{"compound": "Np4PuS5", "space_group": "I4/m", "method": "r2SCAN meta-GGA", "Np–S nearest-neighbor distance [Å]": 2.82, "Pu–S nearest-neighbor distance [Å]": 2.83}
{"compound": "NaW2O2Br6", "space_group": "No. 44", "method": "r2SCAN+U+rVV10", "W–O nearest-neighbor distance [Å]": 1.89, "W–Br nearest-neighbor distance [Å]": 2.51, "Na–Br nearest-neighbor distance [Å]": 3.14}
{"compound": "Ba2Bi2CuMgF14", "space_group": "No. 15", "method": "r2SCAN+U", "Mg–F nearest-neighbor distance [Å]": 1.91, "Cu–F nearest-neighbor distance [Å]": 1.93, "Bi–F nearest-neighbor distance [Å]": 2.21, "Ba–F nearest-neighbor distance [Å]": 2.65}
{"compound": "YTaCo4B4", "space_group": "P4/mmm", "method": "r2SCAN meta-GGA", "shortest B–B distance [Å]": 1.86, "Co–B nearest-neighbor distance [Å]": 1.98, "Ta–B nearest-neighbor distance [Å]": 2.61, "Y–B nearest-neighbor distance [Å]": 2.83}
{"compound": "La6Ge3N2", "space_group": "No. 139", "method": "r2SCAN meta-GGA", "La–N nearest-neighbor distance [Å]": 2.33, "La–Ge nearest-neighbor distance [Å]": 3.19}
{"compound": "cesium silver gold bromide Cs4AgAuBr2", "space_group": "No. 139", "method": "r2SCAN+rVV10", "Cs–Au nearest-neighbor distance [Å]": 3.54, "Cs–Ag nearest-neighbor distance [Å]": 3.62, "Cs–Br nearest-neighbor distance [Å]": 3.62}
{"compound": "thorium copper tin hydride ThCuSnH", "space_group": "No. 164", "method": "r2SCAN meta-GGA", "Cu–H nearest-neighbor distance [Å]": 1.65, "Th–H nearest-neighbor distance [Å]": 2.54, "Cu–Sn nearest-neighbor distance [Å]": 2.55, "Th–Sn nearest-neighbor distance [Å]": 3.20}
{"compound": "rubidium nickel sulfide Rb2Ni3S4", "space_group": "No. 69", "method": "r2SCAN meta-GGA", "Ni–S nearest-neighbor distance [Å]": 2.20, "Rb–S nearest-neighbor distance [Å]": 3.40}
{"compound": "Ca-La-Pd compound Ca2LaPd9", "space_group": "No. 166", "method": "r2SCAN meta-GGA", "shortest Pd–Pd distance [Å]": 2.67, "Ca–Pd nearest-neighbor distance [Å]": 3.08, "La–Pd nearest-neighbor distance [Å]": 3.10}
{"compound": "Gd-Cd compound GdCd2", "space_group": "No. 191", "method": "r2SCAN meta-GGA", "shortest Cd–Cd distance [Å]": 2.86, "Gd–Cd nearest-neighbor distance [Å]": 3.35}
{"compound": "Ti-Mo-Bi compound Ti4MoBi", "space_group": "No. 12", "method": "r2SCAN meta-GGA", "shortest Ti–Ti distance [Å]": 2.75, "Ti–Mo nearest-neighbor distance [Å]": 2.76, "Ti–Bi nearest-neighbor distance [Å]": 2.89}
{"compound": "Tl2GeAs2S6", "space_group": "No. 147", "method": "r2SCAN+rVV10", "As–S nearest-neighbor distance [Å]": 2.25, "Ge–S nearest-neighbor distance [Å]": 2.43, "Tl–S nearest-neighbor distance [Å]": 3.20}
{"compound": "Na2BaNpF8", "space_group": "I-4m2", "method": "r2SCAN meta-GGA", "Np–F nearest-neighbor distance [Å]": 2.28, "Na–F nearest-neighbor distance [Å]": 2.50, "Ba–F nearest-neighbor distance [Å]": 2.60}
{"compound": "C11H15N3O4S", "space_group": "No. 2", "method": "r2SCAN+rVV10", "C–H nearest-neighbor distance [Å]": 1.08, "O–N nearest-neighbor distance [Å]": 1.23, "C–N nearest-neighbor distance [Å]": 1.31, "shortest C–C distance [Å]": 1.38, "O–S nearest-neighbor distance [Å]": 1.44}
{"compound": "CsSrAsSe4", "space_group": "No. 11", "method": "r2SCAN+rVV10", "As–Se nearest-neighbor distance [Å]": 2.31, "Sr–Se nearest-neighbor distance [Å]": 3.13, "Cs–Se nearest-neighbor distance [Å]": 3.60}
{"compound": "manganese titanium oxide Mn9TiO20", "space_group": "No. 12", "method": "r2SCAN+U", "Mn–O nearest-neighbor distance [Å]": 1.90, "Ti–O nearest-neighbor distance [Å]": 1.95}
{"compound": "Sr7CaMn3Ti5O24", "space_group": "No. 8", "method": "r2SCAN+U", "Mn–O nearest-neighbor distance [Å]": 1.89, "Ti–O nearest-neighbor distance [Å]": 1.92, "Ca–O nearest-neighbor distance [Å]": 2.52, "Sr–O nearest-neighbor distance [Å]": 2.59}
{"compound": "silver nickel sulfide AgNi2S4", "space_group": "No. 227", "method": "r2SCAN meta-GGA", "Ni–S nearest-neighbor distance [Å]": 2.30, "Ag–S nearest-neighbor distance [Å]": 2.42}
{"compound": "VO2F", "space_group": "No. 9", "method": "r2SCAN meta-GGA", "V–O nearest-neighbor distance [Å]": 1.60, "V–F nearest-neighbor distance [Å]": 1.84}
{"compound": "Ba-Zn-Ga compound Ba2Zn6Ga3", "space_group": "No. 189", "method": "r2SCAN meta-GGA", "shortest Zn–Zn distance [Å]": 2.52, "Zn–Ga nearest-neighbor distance [Å]": 2.54, "Ba–Ga nearest-neighbor distance [Å]": 3.38}
{"compound": "LiZnInCl6", "space_group": "P-31c", "method": "r2SCAN meta-GGA", "Zn–Cl nearest-neighbor distance [Å]": 2.46, "In–Cl nearest-neighbor distance [Å]": 2.53, "Li–Cl nearest-neighbor distance [Å]": 2.66}
{"compound": "rubidium praseodymium neodymium sulfide Rb3PrNd2S6", "space_group": "No. 12", "method": "r2SCAN+rVV10", "Nd–S nearest-neighbor distance [Å]": 2.86, "Pr–S nearest-neighbor distance [Å]": 2.88, "Rb–S nearest-neighbor distance [Å]": 3.32}
{"compound": "CsMn2V2O7Cl", "space_group": "No. 28", "method": "r2SCAN+U", "V–O nearest-neighbor distance [Å]": 1.68, "Mn–O nearest-neighbor distance [Å]": 2.05, "Mn–Cl nearest-neighbor distance [Å]": 2.56, "Cs–O nearest-neighbor distance [Å]": 3.18}
{"compound": "BaCuBr3", "space_group": "P21/c", "method": "r2SCAN+rVV10", "Cu–Br nearest-neighbor distance [Å]": 2.39, "Ba–Br nearest-neighbor distance [Å]": 3.28}
{"compound": "Y-Co-Cu-Ga compound Y2CoCu3Ga4", "space_group": "No. 115", "method": "r2SCAN meta-GGA", "Cu–Ga nearest-neighbor distance [Å]": 2.38, "Co–Ga nearest-neighbor distance [Å]": 2.40, "Y–Ga nearest-neighbor distance [Å]": 3.11}
{"compound": "C6H16N6O6", "space_group": "No. 14", "method": "r2SCAN+rVV10", "H–O nearest-neighbor distance [Å]": 0.98, "H–N nearest-neighbor distance [Å]": 1.01, "C–O nearest-neighbor distance [Å]": 1.25, "C–N nearest-neighbor distance [Å]": 1.32}
{"compound": "titanium gallium carbide Ti6Ga2C", "space_group": "No. 189", "method": "r2SCAN meta-GGA", "Ti–C nearest-neighbor distance [Å]": 2.26, "Ti–Ga nearest-neighbor distance [Å]": 2.67}
{"compound": "Ta9NbSeS3", "space_group": "P4mm", "method": "r2SCAN+rVV10", "Nb–S nearest-neighbor distance [Å]": 2.52, "Ta–S nearest-neighbor distance [Å]": 2.53, "Ta–Se nearest-neighbor distance [Å]": 2.65, "shortest Ta–Ta distance [Å]": 2.84}
{"compound": "Cr-Zn-Ga compound Cr2Zn9Ga3", "space_group": "No. 164", "method": "r2SCAN meta-GGA", "Cr–Ga nearest-neighbor distance [Å]": 2.57, "shortest Zn–Zn distance [Å]": 2.58}
{"compound": "Ni-Rh compound Ni7Rh", "space_group": "No. 225", "method": "r2SCAN meta-GGA", "shortest Ni–Ni distance [Å]": 2.50, "Ni–Rh nearest-neighbor distance [Å]": 2.50}
{"compound": "Cs3CeF7", "space_group": "Cm", "method": "r2SCAN meta-GGA", "Ce–F nearest-neighbor distance [Å]": 2.22, "Cs–F nearest-neighbor distance [Å]": 2.91}
{"compound": "NaLi2CeSb2", "space_group": "P-3m1", "method": "r2SCAN meta-GGA", "Li–Sb nearest-neighbor distance [Å]": 2.81, "Na–Li nearest-neighbor distance [Å]": 2.97, "Ce–Sb nearest-neighbor distance [Å]": 3.31}